Calculated properties

1. Sr3Pd20Si6 (Fm-3m): r²SCAN unscreened plasma energy of free electrons 3.11 eV, lowest plasmon 23.13 eV, plasmonic quality −ε1/ε2 at 633 nm 0.39, sunlight absorbed by an opaque piece 44 %, daylight through a 10 nm film 34 %, mean interband ε2 from 800 to 2500 nm 30
2. intermetallic Na2PdAuIn4 (No. 38): r²SCAN unscreened plasma energy of free electrons 4.86 eV, least unscreened plasma energy over polarisations 3.97 eV, lowest plasmon 10.78 eV, plasmonic quality −ε1/ε2 at 633 nm 0.53, sunlight absorbed by an opaque piece 33 %, daylight through a 10 nm film 25 %